Simulation summary

At the r²SCAN level, tetragonal Fe6AlGe (P4/mmm, no. 123) (remark: without LO-TO splitting) shows an ω_max(Γ) of 358 cm^-1.
At the HISS level, cubic Gd3ScO (Pm-3m, no. 221) (remark: not the ground state) shows a lowest zone-center optical phonon frequency (negative if imaginary) of 97.99 cm^-1.
At the GGA-PBEsol level, wurtzite magnesium oxide (P63mc, no. 186) shows a static dielectric constant ε_0 of 6.2. Experiment gives MgO (phase not stated) a static permittivity of 10 (single crystal, 77 K).
According to HSE, tetragonal LaNiZnGe2 (I-4m2, no. 119) (remark: doubtful: it includes the strain energy of another functional's geometry) has a formation energy from the elements of -0.67 eV per atom.
At the GW (G₀W₀@r2SCAN) level, cubic GeSi5N8 (F-43m, no. 216) (pressure: 6 GPa) shows a calculated E_g of 5.22 eV.
According to GGA-PBEsol, orthorhombic K2CdTe2 (Ibam, no. 72) has a static dielectric constant ε_0 of 9.5.
According to HSE, BaSrHf2O6 (R3) (at 5 GPa) has a calculated lowest direct bandgap of 6.226 eV.
According to HSE, SrGe5Te6 (C2/m) has a volume per atom of 28.9 Å³/atom.
At the PBEsol+DMFT level, rhombohedral Ni4Au (R-3m, no. 166) (pressure: 8 GPa) shows a largest long-lived d-shell local moment in the paramagnetic state of 0.369 μ_B, a max. instantaneous d moment of 1.038 μ_B and a mass enhancement factor of 2.529.
At the GGA-PBEsol level, cubic TaIn (P213, no. 198) shows a mean density of states in a window of roughly ±0.2 eV centred on E_F of 0.861 states/eV per atom.
At the r²SCAN level, hexagonal Sr2NiCuSb2 (P-6m2, no. 187) (+1.2% equibiaxial strain in (0001)) shows a relative change in the (0001) interplanar spacing of -0.850 %.
According to GGA-PBEsol, tetragonal Ti5Ag3 (P-4m2, no. 115) has a transverse acoustic velocity v_T in polycrystalline form of 2.726 km s⁻¹ and a Debye temperature Θ_D from the average sound velocity of 358.3 K.
At the r2SCAN0 level, BeCd3ZnTe5 (R3m) shows a calculated lowest direct bandgap of 2.749 eV.
According to HSE06+D3, rhombohedral CaMgAsI (R-3m, no. 166) has a lowest zone-center optical phonon frequency (negative if imaginary) of 38.63 cm^-1.
According to PET-OMat-S (machine-learned potential), tetragonal Nb2TaRh (P4/mmm, no. 123) has a formation energy from the elements of -0.21 eV per atom.
According to B3LYP, rhombohedral HgInPSe (R3m, no. 160) has a volume per atom of 28.8 Å³/atom.
According to HSE, tetragonal Mo4IrRh3 (I4/mmm, no. 139) has a volume per atom of 14.3 Å³/atom.
At the optB86b-vdW level, Pb4Se2TeS (Cm) (remark: doubtful: it includes the strain energy of another functional's geometry) shows a formation energy from the elements of -0.54 eV per atom.
According to PET-OMat-S (machine-learned potential), Zn3MoO6 (R-3) (remark: without LO-TO splitting) has an ω_max(Γ) of 765 cm^-1.
At the MACE-MPA-0 (machine-learned potential) level, Y2Ti3MnAl4C2 (Fmmm) (remark: not the ground state) shows a K_0 of 115 GPa.
At the GGA-PBEsol level, rhombohedral YCd2AsO6 (R3, no. 146) (in the YCd2SbO6 lattice) (remark: without LO-TO splitting) shows an ω_max(Γ) of 631 cm^-1.
At the HISS+SOC level, rhombohedral BaSbO3 (R-3, no. 148) (-0.75% equibiaxial strain in (11-20)) shows a lowest zone-center optical phonon frequency (negative if imaginary) of 37.99 cm^-1.
At the HSE level, rhombohedral MgCd3S4 (R3m, no. 160) shows a calculated lowest direct bandgap of 2.451 eV.
At the GGA-PBEsol level, orthorhombic Pb2ZnO3 (Immm, no. 71) shows a lowest zone-center optical phonon frequency (negative if imaginary) of -129.8 cm^-1.
At the GGA-PBEsol level, orthorhombic Li2TaNbO6 (Amm2, no. 38) shows a transverse acoustic velocity v_T in polycrystalline form of 2.010 km s⁻¹ and a Debye temperature Θ_D from the average sound velocity of 281.0 K.
At the GGA-PBEsol level, rhombohedral MgCdZn3O5 (R3m, no. 160) shows an elastic stiffness constant C13 of 91.74 GPa, an elastic stiffness constant C33 of 226.7 GPa, an elastic stiffness constant C44 of 23.59 GPa, a Poisson's ratio (Hill) of 0.384, a longitudinal wave velocity of the polycrystalline aggregate of 5.602 km s⁻¹ and a transverse acoustic velocity v_T in polycrystalline form of 2.433 km s⁻¹.
According to r²SCAN, monoclinic MgPbHgSnTe4 (P2/m, no. 10) has a mean density of states in a window of roughly ±0.2 eV centred on E_F of 0.189 states/eV per atom.
At the GGA-PBEsol level, tetragonal Mo8Pd (I4/mmm, no. 139) shows an elastic stiffness constant C33 of 421.2 GPa, an elastic stiffness constant C44 of 85.05 GPa, a Poisson's ratio (Hill) of 0.358, a longitudinal wave velocity of the polycrystalline aggregate of 5.941 km s⁻¹, a transverse acoustic velocity v_T in polycrystalline form of 2.791 km s⁻¹ and a Debye temperature Θ_D from the average sound velocity of 376.4 K.
According to OFR2, MgAg4Sn (F-43m) has a formation energy from the elements of -0.01 eV per atom.
According to r²SCAN, NbAg2Cu (P4/mmm) (on the lattice of NbRu2Cu) has an ω_p ∥ c of 4.845 eV, a direction-averaged ρλ of 9.949 10⁻¹⁶ Ω m², a basal-plane ρλ of 10.60 10⁻¹⁶ Ω m² and a bulk resistivity × MFP, c direction of 8.868 10⁻¹⁶ Ω m².
According to DFT-LDA, cubic Co3Ni (Pm-3m, no. 221) (pressure: 3 GPa) has a lowest zone-center optical phonon frequency (negative if imaginary) of 199.0 cm^-1.
According to GGA-PBEsol, rhombohedral Y2LuAlO6 (R-3, no. 148) (+1% equibiaxial strain in (10-10)) has a lowest zone-center optical phonon frequency (negative if imaginary) of 133.5 cm^-1, an average ε_∞ of 4.301 and a directionally averaged long-wavelength refractive index of 2.074.